Simulation summary

When monoclinic BaYCuSe3 (space group #11) is calculated with PBEsol, the shear modulus (Hill average) is 28.27 GPa, the Young's modulus (Hill average) is 71.20 GPa, the Poisson's ratio (Hill average) is 0.259, the longitudinal speed of sound in a polycrystal is 3.938 km/s and the transverse speed of sound in a polycrystal is 2.245 km/s.